Computed values

PET-MAD corrected by r²SCAN, by classical dynamics predicts that KPbLaF₆ (space group Imm2) (element: F, temperature: 800, vacancies: 0) (remark: the mean slope of a curved Arrhenius plot) has an activation energy of fluorine self-diffusion in the defect-free crystal from molecular dynamics with a DFT-corrected interatomic potential of 0.40 eV. PET-MAD corrected by r²SCAN+rVV10, by classical dynamics gives SrPbSnF₆ (space group P4/nmm) an activation energy of fluorine self-diffusion in the defect-free crystal from molecular dynamics with a DFT-corrected interatomic potential of 0.42 eV, a log Dtr (or upper bound) for F in the ideal lattice from DFT-corrected MLIP MD at T = 800 K of -5.33 cm²/s and a log₁₀ σ_F (ionic, 800 K, perfect crystal, value or upper limit) of -0.07 log₁₀ of S/cm. PET-MAD corrected by r²SCAN, by classical dynamics gives KLaF₄ (potassium lanthanum fluoride) (space group P4/mmm) (element: F, temperature: 800, vacancies: 0) (remark: the mean slope of a curved Arrhenius plot) an activation energy of fluorine self-diffusion in the defect-free crystal from molecular dynamics with a DFT-corrected interatomic potential of 0.52 eV.